DFT results

Na6SiTe (11-20) (P-6m2), d_slab = 10.6 Å by LDA (remark: doubtful: it includes the strain energy of another functional's geometry) -> surface energy 0.32 J/m2
AgCs2F6Y (1 1 0) (Fm-3m), d_slab = 10.0 Å by r²SCAN -> surface energy 0.32 J/m2